Al (110) (Fm-3m) on top of BiPO4 (10-10) (P3121) / r2SCAN+rVV10 / minimum atom–atom distance between film and substrate 1.78 Å
Ag (110) (Fm-3m) on top of BaMgF4 (010) (Cmc21) / r2SCAN+rVV10 / minimum atom–atom distance between film and substrate 2.42 Å / interfacial dipole shift 0.865 eV
PbBrF (001) (P4/nmm) on top of ZnGa2O4 (100) (Fd-3m) / r2SCAN+rVV10 / minimum atom–atom distance between film and substrate 2.45 Å / interfacial dipole shift -0.210 eV
Au (110) (Fm-3m) on top of AlInP2 (100) (P-4m2) [zincblende (110)] / r2SCAN+rVV10 / minimum atom–atom distance between film and substrate 2.35 Å / interfacial dipole shift 0.416 eV
V (111) (Im-3m) on top of MgI2 (0001) (P-3m1) / r2SCAN+rVV10 / minimum atom–atom distance between film and substrate 2.84 Å / interfacial dipole shift 0.761 eV
TaSb2 (001) (C2/m) on top of Al2O3 (01-12) (R-3c) / r2SCAN+rVV10 / minimum atom–atom distance between film and substrate 2.03 Å / interfacial dipole shift 0.165 eV
P42/mnm RuO2(110) on P63mc AlN(10-10) / r2SCAN+rVV10 / minimum atom–atom distance between film and substrate 1.50 Å / interfacial dipole shift 0.533 eV
P-3m1 Co2AlSi2(0001) on Fm-3m CaO(100), fit 2 / r2SCAN+rVV10 / minimum atom–atom distance between film and substrate 1.82 Å / interfacial dipole shift 3.66 eV
Cu (111) (Fm-3m) on top of Ge (111) (Fd-3m), coincidence cell 2 / r2SCAN+rVV10 / minimum atom–atom distance between film and substrate 2.37 Å / interfacial dipole shift -0.439 eV
Gd2BiO2 (001) (I4/mmm) on top of RbF (100) (Fm-3m) / r2SCAN+rVV10 / minimum atom–atom distance between film and substrate 2.28 Å / interfacial dipole shift 4.09 eV
Pm-3m YMg(100) on F-43m ZnS(100), fit 2 / r2SCAN+rVV10 / minimum atom–atom distance between film and substrate 2.54 Å / interfacial dipole shift -2.67 eV
P42/mnm IrO2(100) on C2/c Lu2SiO5(20-1) / r2SCAN+rVV10 / minimum atom–atom distance between film and substrate 1.98 Å / interfacial dipole shift 0.739 eV